Calculated properties

PdRbH₃ [#194] was studied in HSE, where its N(E) within ~0.2 eV of EF equals 0.088 states/eV per atom.